Computed values

[r2SCAN+rVV10] BaS3 (P-421m), temp. 300 K: a-axis lattice thermal conductivity of a single 100 nm grain = 1.4 W/(m·K), intragrain lattice thermal conductivity along b for a grain size of 100 nm = 1.4 W/(m·K), intragrain lattice thermal conductivity along c for a grain size of 100 nm = 1.4 W/(m·K)
[r²SCAN] CsIO3 (Pmn21), temp. 300 K: a-axis lattice thermal conductivity of a single 100 nm grain = 0.87 W/(m·K), intragrain lattice thermal conductivity along b for a grain size of 100 nm = 0.82 W/(m·K), intragrain lattice thermal conductivity along c for a grain size of 100 nm = 0.71 W/(m·K)
[r2SCAN+U] Mn-cordierite (Mn2Al4Si5O18), temp. 300 K: a-axis lattice thermal conductivity of a single 100 nm grain = 3.1 W/(m·K), intragrain lattice thermal conductivity along b for a grain size of 100 nm = 2.9 W/(m·K), intragrain lattice thermal conductivity along c for a grain size of 100 nm = 4.2 W/(m·K)
[r2SCAN+rVV10] RbGdS2 (R-3m), temp. 300 K: a-axis lattice thermal conductivity of a single 100 nm grain = 3.8 W/(m·K), intragrain lattice thermal conductivity along b for a grain size of 100 nm = 3.8 W/(m·K), intragrain lattice thermal conductivity along c for a grain size of 100 nm = 1.9 W/(m·K)
[r2SCAN+rVV10] Ba2GdCl7 (P21/c), temp. 300 K: a-axis lattice thermal conductivity of a single 100 nm grain = 0.60 W/(m·K), intragrain lattice thermal conductivity along b for a grain size of 100 nm = 0.56 W/(m·K), intragrain lattice thermal conductivity along c for a grain size of 100 nm = 0.63 W/(m·K)
[r²SCAN] Cu2InAlSe4 (I-4), at 300 K: a-axis lattice thermal conductivity of a single 100 nm grain = 2.2 W/(m·K), intragrain lattice thermal conductivity along b for a grain size of 100 nm = 2.2 W/(m·K), intragrain lattice thermal conductivity along c for a grain size of 100 nm = 2.0 W/(m·K)
[r²SCAN] Mg3WN3 (Cmcm), at 600 K: a-axis lattice thermal conductivity of a single 100 nm grain = 3.9 W/(m·K), intragrain lattice thermal conductivity along b for a grain size of 100 nm = 3.8 W/(m·K), intragrain lattice thermal conductivity along c for a grain size of 100 nm = 3.5 W/(m·K)
[r²SCAN] Mg2RhIrO6 (R3), temp. 600 K: a-axis lattice thermal conductivity of a single 100 nm grain = 3.5 W/(m·K), intragrain lattice thermal conductivity along b for a grain size of 100 nm = 3.5 W/(m·K), intragrain lattice thermal conductivity along c for a grain size of 100 nm = 4.1 W/(m·K)